Simulation summary

ordered In0.8Al0.2P0.6Sb0.4 (100) surface (space group I-4m2), 4.3 Å thin film by r2SCAN+D3(BJ)-ATM => valence band maximum below the vacuum level 4.9 eV
CaMnF6 (100) surface (space group C2/m), 7.8 Å thin film by DFT (PBEsol) => valence band maximum below the vacuum level 8.2 eV
BeHg3S4 (100) surface (space group I-42m), 11.2 Å thin film by r2SCAN+D3(BJ) => valence band maximum below the vacuum level 6.5 eV
ReOF2, Bi_Re defect in a sheet, 1 out of 8 by DFT (PBEsol) (remark: doubtful) => valence band maximum below the vacuum level 6.9 eV
HfSeTe (space group P-3m1), ultrathin sheet, 2 layers thick by r2SCAN+D3(BJ) => valence band maximum below the vacuum level 4.9 eV
Cs2AgCl7 (010) surface (space group I4/mmm), 11.3 Å thin film by HISS => valence band maximum below the vacuum level 8.1 eV
Hf2ZrS3Se3 (space group P31m), ultrathin sheet, 3 layers thick by HSE06+D3 (remark: doubtful) => valence band maximum below the vacuum level 6.4 eV
Ca2CuFeO3S, (100) film, about 8 Å thick, with Mn for the outermost Fe by HSE06 hybrid DFT => valence band maximum below the vacuum level 4.1 eV
HfSnPtSe6, Se_Pt^{×} defect in a sheet, cell size N_atoms = 36 by r2SCAN+D3(BJ)-ATM => valence band maximum below the vacuum level 6.1 eV
Al5P3As2 (space group C2), (100) surface, 17.6 Å film by HLE17 => valence band maximum below the vacuum level 6.2 eV
ordered Hf0.5Ti0.5Te2 (110) surface (space group Imma), 5.5 Å thin film by DFT (PBEsol) => valence band maximum below the vacuum level 5.0 eV
RbAg3Te2 (110) surface (space group C2/m), 4.3 Å thin film by HISS+SOC => valence band maximum below the vacuum level 5.0 eV